Compound, Space group, System, Functional, Remark, Result
In3Se2, R-3m, (01-15) surface, r²SCAN+rVV10, -, WF 4.2 eV
NaLu2F7, No. 35, -, r2SCAN, -, ρ 5.05 g/cm³; E_hull (compound itself excluded from the hull) 55 meV/atom; atomization energy per atom 5.66 eV atom⁻¹
CsIrP, No. 129, -, "the Boltzmann equation for a metal (r²SCAN, scaled by Ziman's formula, with PBEsol's spin-orbit correction)", -, phonon contribution to the resistivity at 77 K from Ziman's formula with the r2SCAN functional and any spin-orbit coupling (SOC) correction 4.31 μΩ-cm
Ca3CrS5, No. 193, -, r2SCAN, -, enthalpy of formation -1.8 eV atom⁻¹
iron monoaluminide (FeAl), No. 123, -, r2SCAN, -, magnetization M 0.0 μB per atom
K3Pt4Pb4 (110) surface, No. 217, -, r2SCAN, -, E_surf 0.5 J m⁻²
AgMnVO4, No. 62, -, Boltzmann equation in r²SCAN+U, -, "mean relative phonon linewidth at 300 K (BTE, r2SCAN+U) 12.44 %"
CaYAlSiO6, Pc, -, r2SCAN, -, r2SCAN Boltzmann-transport lattice thermal conductivity κ_l along the best-conducting direction at 300 K 6.12 W/(m K)
Ca3Cu4Zn4, No. 71, -, r2SCAN, -, enthalpy of formation -0.2 eV atom⁻¹
ScZrN2, No. 166, spin-orbit: if heavy, anisotropic Eliashberg theory in r²SCAN, -, "T_c (anisotropic Eliashberg, r2SCAN, any SOC correction included) 4.1 K"
CdMnAl4Se8, No. 81, -, HSE06, -, computed minimum direct energy gap 3.25 eV; computed band gap in the presence of spin-orbit coupling 3.15 eV
SrPdAu, No. 74, -, r2SCAN, -, magnetization M 0.0 μB per atom
BiZrO4 (010) surface, No. 2, -, r2SCAN, -, E_surf 0.8 J m⁻²
Nb3Al2, No. 127, -, G0W0@r²SCAN, -, G0W0 quasiparticle lifetime of electrons 2 eV above the Fermi level 8.6 fs; mean free path for inelastic scattering of 2 eV electrons at the G0W0 level 3.1 nm; mean free path for inelastic scattering of 5 eV electrons at the G0W0 level 0.8 nm; hot-hole lifetime at 2 eV (G0W0) 5.5 fs; hole IMFP at 2 eV (G0W0) 1.23 nm
V2Sb24O41, No. 16, -, r2SCAN, without LO-TO splitting, highest phonon wavenumber at q = 0 (without LO–TO splitting) 819 1/cm
CaZn2F6, No. 162, -, r²SCAN+rVV10, -, magnetization M 0.0 μB per atom